DFT results

Calculations on a neutral V vacancy (site 4 of 5) in V12Pt3As (space group Pmmm) (32-atom cell) with r2SCAN+SOC yield a density of electronic states g(E) within roughly 0.4 eV on either side of the Fermi level of 1.028 states/eV per atom. Calculations on a neutral Au-on-Zn antisite (site 1 of 3) in Ba2Au3Zn4Ge (space group P-4m2) (30-atom cell) with r2SCAN+SOC yield a density of electronic states g(E) within roughly 0.4 eV on either side of the Fermi level of 0.405 states/eV per atom. With GGA-PBEsol, we obtain for the neutral point defect V_W (site 1 of 2) in Ta2W2MoSi10 (space group Fmm2, No. 42) (45-atom cell) a density of electronic states g(E) within roughly 0.4 eV on either side of the Fermi level of 0.267 states/eV per atom. Calculations on Au substituting for Zn in Fe3ZnC (space group Pm-3m) (1 in 8) with AM05 yield a density of electronic states g(E) within roughly 0.4 eV on either side of the Fermi level of 0.975 states/eV per atom, a degree of spin polarisation around EF of -48.65 % and a maximum local spin moment of 1.653 μ_B. Calculations on the point defect As_S in V2CS2 (space group R-3m, No. 166) (1 in 14) with HISS yield a density of electronic states g(E) within roughly 0.4 eV on either side of the Fermi level of 0.235 states/eV per atom. Calculations on the neutral point defect Sc_Sr in SrSc2In3 (space group P4/mmm, No. 123) (24-atom cell) with HISS yield a density of electronic states g(E) within roughly 0.4 eV on either side of the Fermi level of 0.506 states/eV per atom. Calculations on Hf substituting for Zr (site 1 of 2) in ZrCuGa (space group P-6m2) (1 in 12) with r²SCAN yield a density of electronic states g(E) within roughly 0.4 eV on either side of the Fermi level of 0.391 states/eV per atom. With WC, we obtain for ordered W0.5Mo4.5Ge3 (space group C2, No. 5) a density of electronic states g(E) within roughly 0.4 eV on either side of the Fermi level of 0.690 states/eV per atom. Calculations on ScMnFeB2 (space group I-4m2, No. 119) with GGA-PBEsol yield a density of electronic states g(E) within roughly 0.4 eV on either side of the Fermi level of 0.636 states/eV per atom, a degree of spin polarisation around EF of 27.06 % and a maximum local spin moment of 1.467 μ_B. Calculations on the point defect Au_Hg in Pd5HgP (space group P4/mmm, No. 123) (1 in 4) with HSE yield a density of electronic states g(E) within roughly 0.4 eV on either side of the Fermi level of 0.309 states/eV per atom. With HSE, we obtain for the point defect Pb_Ge (site 2 of 2) in La5Ge2Sb (space group Fmmm, No. 69) (1 in 8) a density of electronic states g(E) within roughly 0.4 eV on either side of the Fermi level of 0.942 states/eV per atom. With r²SCAN, we obtain for Sc3P2Bi (space group P63/mmc, No. 194) a density of electronic states g(E) within roughly 0.4 eV on either side of the Fermi level of 0.357 states/eV per atom. With r2SCAN+SOC, we obtain for YRu2CP (space group C2/c, No. 15) a density of electronic states g(E) within roughly 0.4 eV on either side of the Fermi level of 0.345 states/eV per atom. With r²SCAN, we obtain for ZrTi3MoC4 (space group Cm, No. 8) a density of electronic states g(E) within roughly 0.4 eV on either side of the Fermi level of 0.430 states/eV per atom and a formation energy referenced to the I4/m phases of Ti4MoC4 and Zr4MoC4 of 40.74 meV per atom. With r²SCAN, we obtain for a neutral Ag-on-Al antisite (next to 3 Ag and 9 Al) in Ag3Al5 (space group P2/m) (32-atom cell) a density of electronic states g(E) within roughly 0.4 eV on either side of the Fermi level of 0.295 states/eV per atom. With GGA-PBEsol, we obtain for the point defect Au_Zn in Ca3Mg7Zn2 (space group R-3m, No. 166) (1 in 8) a density of electronic states g(E) within roughly 0.4 eV on either side of the Fermi level of 0.601 states/eV per atom.